β-Si₃N₄, P_Si center, in its lowest form at each charge
functional: HSE06
remark: not checked against measurements
transition level above valence band (+1/-1): 4.02 eV
pressure coefficient of the transition level's height above the valence band (+1/-1): 16 meV/GPa
pressure coefficient of the transition level's depth below the conduction band (+1/-1): -2 meV/GPa

amorphous SiO2 with 4.1 OH per nm², band of the O-H stretch of hydrogen-bonded OH bonded to Si (the highest in wavenumber of 3 such; one mode per cell) at the reacting site after the step O-H* + SiMe2(NMe2)2 → O-SiMe(NMe2)2* + CH4, 1.5 nm² cell
functional: r²SCAN+rVV10
remark: such values missed their lab check in r2SCAN+rVV10; one small patch, and a learned potential made the glass; the product may have lower forms; rough for a hydrogen-bonded group
anharmonic wavenumber (Morse estimate): 3220 cm-1

the reaction CH3C* → CH3* + C* on Si-terminated C49-TiSi2(021) (axes a < c < b)
functional: harmonic transition-state theory on r²SCAN+rVV10//rev-vdW-DF2
remark: the same calculation in rev-vdW-DF2 missed its lab check on barriers
log10 of the forward rate constant in s⁻¹ (200 °C): -2.7
log10 of the forward rate constant in s⁻¹ (300 °C): 0.0
log10 of the forward rate constant in s⁻¹ (400 °C): 1.9
log10 of the backward rate constant in s⁻¹ (300 °C, per site at unit coverages): -4.2

thermal ALD of Al3Ta on Al-terminated Al3Ta(110) from TaCp(CO)4, then Al(N(CH3)2)3, then H2, doses: 10 Pa for 2 s then 100 Pa for 10 s then 100 Pa for 10 s, with 5 s purges
functional: a mean-field microkinetic model on RPBE//rev-vdW-DF2 (worse than guessing on published processes)
remark: this model missed its lab check; the model has no sink for the precursor's carbon, so any that stays limits growth; the cycles deposit an excess of the co-reactant's metal; the co-reactant alone keeps depositing its own metal
net Al growth per cycle (400 °C): 4.0 atoms/nm²
net Ta growth per cycle (400 °C): 0.00 atoms/nm²

decomposition of chemisorbed or physisorbed CH₂N to surface-bound CH₂ and N on Co/Si-terminated CoSi(100)
functional: r²SCAN+rVV10//rev-vdW-DF2
remark: not checked against measurements; the energy of spin polarization is rev-vdW-DF2's; the slab's lower magnetic state isn't used
reaction energy (each species adsorbed separately): 0.30 eV

NiSi(010) surface step SiHI₃(ad) → SiHI₂(ad) + I(ad) (Ni/Si-terminated, cell edges b < a < c)
functional: harmonic transition-state theory on RPBE//rev-vdW-DF2
remark: a bond is so stretched that an adsorbate may be little more than its pieces; a reactant or product has no intact minimum
log10 of the backward rate constant in s⁻¹ (300 °C, per site at unit coverages): 10.8

bare Ru(0001) vs. a-TiO₂ (4.1 OH/nm²), initial uptake of tricarbonyl(1,3-cyclohexadiene)ruthenium with no inhibitor, precursor at 10 Pa
functional: transition-state theory on rev-vdW-DF2//r²SCAN+rVV10 (no better than guessing on published processes)
remark: this method missed its lab check on sticking probabilities; first steps on ideal surfaces, not a film's selectivity; one patch of a glass that a learned potential made; the limits are for a further step that takes 1 s or no time; this approach missed its lab check on selectivity; uptake on Ru(0001) may be too high
lower limit of log10 of the uptake rate on Ru(0001) over that on TiO2 (150 °C): 7.6
lower limit of log10 of the uptake rate on Ru(0001) over that on TiO2 (250 °C): 7.3
lower limit of log10 of the uptake rate on Ru(0001) over that on TiO2 (350 °C): 7.1
upper limit of log10 of the uptake rate on Ru(0001) over that on TiO2 (150 °C): 11.5
upper limit of log10 of the uptake rate on Ru(0001) over that on TiO2 (250 °C): 13.0
upper limit of log10 of the uptake rate on Ru(0001) over that on TiO2 (350 °C): 13.0

bixbyite In₂O₃ (space group Ia3̄, #206), Sn_In-V_In complex, charge -1, spin 1/2, on the In site with 6 O at a mean 2.18 Å and the In site with 6 O at a mean 2.19 Å, about C1 symmetry, nucleus: In with 6 O at 2.12 to 2.23 Å, 4.7 Å from the atom with the most spin
functional: r²SCAN on HSE06 geometries
remark: this charge is never the stable one
net spin on the atom (in its Voronoi cell): 0.000 electrons